DFT (r2SCAN) predicts that Ca2CdIrO6 (space group R-3) has a magnetic moment of 0.0 μB/atom.